DFT results

intermetallic SrPt₅Al₂ (space group #71) by DFT (r2SCAN) → C44 47.2 GPa, C55 90.9 GPa, C66 56.5 GPa
praseodymium chromium germanide (PrCrGe₃) (space group #194) by DFT (r2SCAN) → C11 181 GPa, C12 63.6 GPa, C13 32.7 GPa, C33 130 GPa, C44 43.8 GPa
europium osmium hydride (Eu₂OsH₆) (space group #225) by DFT (r2SCAN) → C11 110 GPa, C12 31.9 GPa, C44 28.6 GPa
Ag3InF8 (space group P1) by DFT (r2SCAN) → C24 0.0 GPa, C25 -1.4 GPa, C26 -1.5 GPa, C34 -0.8 GPa, C35 1.4 GPa, C36 1.2 GPa
Sr4CuGa3 (space group Pmm2) by DFT (r2SCAN) → C44 20.8 GPa, C55 10.5 GPa, C66 18.0 GPa
intermetallic LaIn₃ (space group #221) by DFT (r2SCAN) → C11 90.4 GPa, C12 37.3 GPa, C44 31.5 GPa
intermetallic IrPd₂Al₄ (space group #65) by DFT (r2SCAN) → C44 80.2 GPa, C55 78.7 GPa, C66 100 GPa
Ba2P6O17 (space group P21) by DFT (r2SCAN) → C11 83.7 GPa, C12 22.3 GPa, C13 15.3 GPa, C22 61.4 GPa, C23 7.5 GPa, C33 71.2 GPa
MoB₂O₆ (space group #5) by DFT (r2SCAN) → C44 21.5 GPa, C55 54.8 GPa, C66 43.5 GPa, C15 10.6 GPa, C25 3.2 GPa, C35 5.4 GPa
NaSi₃BO₈ (space group #2) by DFT (r2SCAN) → C11 229 GPa, C12 13.5 GPa, C13 50.7 GPa, C22 174 GPa, C23 45.8 GPa, C33 119 GPa
La₂(CN₂)NCl (space group #65) by DFT (r2SCAN) → C11 111 GPa, C12 55.1 GPa, C13 49.0 GPa, C22 146 GPa, C23 55.2 GPa, C33 129 GPa
Gd3Si2S8Br (space group C2/c) by DFT (r2SCAN) → C44 35.7 GPa, C55 15.6 GPa, C66 8.0 GPa, C15 9.2 GPa, C25 -4.2 GPa, C35 -5.2 GPa